First-principles data

Al7As3Sb4 in R3 by PBEsol -> hole effective mass (harmonic mean over directions) 0.202 m_e
Ni4Te3SO4 in I4mm, spins alternating (110) planes by r2SCAN (remark: doubtful: it includes the strain energy of another functional's geometry) -> relative energy E_rel (FM-initialized state taken as zero) -25.58 meV per Ni atom
In3GaTeSe2S in P2/m, +1.5% shear strain between [100] and [010] by HSE06+D3 -> ⟨dNN⟩ 2.566 Å, minimum first-shell distance around S 2.421 Å, d_max from S to its first coordination shell 2.578 Å
GeTa2Se4 in C2/m by PBEsol -> DOS near EF (about ±0.2 eV) 0.389 states/eV per atom
MgCu2WN4 in I-42m, +3% uniaxial strain along [100], other dimensions held by r2SCAN -> DOS near EF (about ±0.2 eV) 0.675 states/eV per atom, energy relative to the unstrained structure 6.159 meV/atom, uniaxial stress (tension positive) 5.742 GPa
ordered Sn2.5Si1.5Pb in Imm2 by r2SCAN -> lattice constant a 4.359 Å, length of lattice vector b 4.446 Å, cell length c 32.22 Å, calculated density 5.808 g/cm^3, ⟨dNN⟩ 2.688 Å, minimum first-shell distance around Sn 2.631 Å
WRu8 in I4/mmm by GFN1-xTB (tight binding) -> V/N 14.4 Å^3/atom
MgMoF6 in P-31c, -1.6% biaxial strain in the (0001) plane by HSE06 -> largest atomic spin magnetic moment 1.294 μB, energy relative to the unstrained structure 1.148 meV/atom, ⟨σ∥⟩ (tension positive) -0.887 GPa